pristine (100) surface of TiN, reaction Ru(dmbd)(CO)3 → Ru(dmbd)(CO)2* + CO* (Ru(dmbd)(CO)3 = tricarbonyl(2,3-dimethylbutadiene)ruthenium) at a full inhibitor layer of pyridine (bound by pyridine → C5H4N* + ½ H2; 4.5 per nm²), less one molecule per cell,, in-plane cell area 1.78 nm², pressure of the gas 10 Pa | transition-state theory on optB88-vdW//r²SCAN+rVV10 (remark: not checked against measurements; with estimated vibrations) | log10 of the backward rate constant (s⁻¹) at 250 °C: 5.4
amorphous Al₂O₃ surface bearing 7.2 OH groups per nm², reaction O-H* + PH3 → O-PH2* + H2, in-plane cell area 1.11 nm², pressure of the gas 10 Pa | transition-state theory on optB88-vdW//r²SCAN+rVV10 (remark: r2SCAN+rVV10 missed its lab check on sticking probabilities; one patch of a glass that a learned potential made; other bonds change too; the slab has a lower form) | log10 of the backward rate constant (s⁻¹) at 250 °C: -10.1 | base-10 logarithm of the reactive sticking coefficient, 250 °C: -21.8
amorphous HfO₂ surface bearing 6.7 OH groups per nm², reaction O-H* + MoCl5 → O-MoCl4* + HCl, in-plane cell area 1.19 nm², pressure of the gas 10 Pa | transition-state theory on rev-vdW-DF2//r²SCAN+rVV10 (remark: this method missed its lab check on sticking probabilities; one patch of a glass that a learned potential made; other bonds change too; the saddle may be that of another motion; with estimated vibrations) | log10 of the backward rate constant (s⁻¹) at 250 °C: 10.5
dried amorphous SiO2, with strained, exposed Si and 1.4 free OH per nm², reaction B2H6 → B2H5* + H* (in which further bonds part too, opening one of the surface's Si-O bonds), 1.45 nm² cell, gas at 10 Pa | transition-state theory on rev-vdW-DF2//r²SCAN+rVV10 (remark: this method missed its lab check on sticking probabilities; one patch of a glass that a learned potential made; other bonds change too; the slab has a lower form) | log10 of the backward rate constant (s⁻¹) at 250 °C: -2.4
clean (110) facet of Mo, reaction Mo(NMe2)4 → C8H23MoN4* + H* (by C-H scission; Mo(NMe2)4 = tetrakis(dimethylamido)molybdenum) at a full inhibitor layer of acetic acid (bound by AcOH → C2H3O* + O* + ½ H2; 3.9 per nm²), in-plane cell area 1.54 nm², pressure of the gas 10 Pa | transition-state theory on r²SCAN+rVV10 (remark: not checked against measurements; a product has no bond to the surface, and might desorb; an unconfirmed saddle; with estimated vibrations) | log10 of the backward rate constant (s⁻¹) at 250 °C: 6.2
bare Cu(111), reaction HfCp(NMe2)3 → C11H22HfN3* + H* (by C-H scission; HfCp(NMe2)3 = (cyclopentadienyl)tris(dimethylamido)hafnium) at a full inhibitor layer of 2,2,6,6-tetramethyl-3,5-heptanedione (enol) (bound by Hthd → C11H19O2* + ½ H2; 1.3 per nm²), less one molecule per cell,, 1.48 nm² cell, gas at 10 Pa | transition-state theory on r²SCAN+rVV10 (remark: not checked against measurements; a product has no bond to the surface, and might desorb; the inhibitors move aside, over an unknown barrier; with estimated vibrations) | log10 of the backward rate constant (s⁻¹) at 250 °C: 10.7
clean (0001) facet of Ru, reaction Ru(chd)(CO)3 → C9H7O3Ru* + H* (by C-H scission; Ru(chd)(CO)3 = tricarbonyl(1,3-cyclohexadiene)ruthenium) at a full inhibitor layer of acetic acid (bound by AcOH → C2H3O2* + ½ H2; 7.6 per nm²), less one molecule per cell,, in-plane cell area 1.57 nm², pressure of the gas 10 Pa | transition-state theory on r²SCAN+rVV10 (remark: not checked against measurements; a product has no bond to the surface, and might desorb; with estimated vibrations) | log10 of the backward rate constant (s⁻¹) at 250 °C: 3.4
clean (110) facet of W, reaction Hf(NEtMe)4 → C12H31HfN4* + H* (by C-H scission; Hf(NEtMe)4 = tetrakis(ethylmethylamido)hafnium) at a full inhibitor layer of bis(dimethylamino)dimethylsilane (bound by SiMe2(NMe2)2 → SiC4H12N* + C2H6N*; 1.3 per nm²), in-plane cell area 1.48 nm², pressure of the gas 10 Pa | transition-state theory on rev-vdW-DF2//r²SCAN+rVV10 (remark: not checked against measurements; a product has no bond to the surface, and might desorb; an unconfirmed saddle; with estimated vibrations) | log10 of the backward rate constant (s⁻¹) at 250 °C: 4.6
pristine C54-TiSi₂(001), reaction HfCp2Cl2 → Hf(C5H5)Cl2* + C5H5* (with further changes of bonds; HfCp2Cl2 = dichlorobis(cyclopentadienyl)hafnium), in-plane cell area 1.57 nm², pressure of the gas 10 Pa | transition-state theory on rev-vdW-DF2//r²SCAN+rVV10 (remark: this method missed its lab check on sticking probabilities; a higher saddle may lie on the way; other bonds change too; the saddle may be that of another motion; the slab has a lower form) | log10 of the backward rate constant (s⁻¹) at 250 °C: 6.7 | base-10 logarithm of the reactive sticking coefficient, 250 °C: 0.0
amorphous Si3N4 with 4.3 NH2 and 4.3 NH per nm², reaction N-H* + Zr(NMe2)4 → N-Zr(NMe2)3* + HNMe2 (Zr(NMe2)4 = tetrakis(dimethylamido)zirconium), 1.16 nm² cell, gas at 10 Pa | transition-state theory on r²SCAN+rVV10 (remark: this method missed its lab check on sticking probabilities; crowded by its periodic images; includes a surface proton's move; its edge-sharing tetrahedra may be unusually reactive; one patch of a glass that a learned potential made; the slab has a lower form) | log10 of the backward rate constant (s⁻¹) at 250 °C: 13.0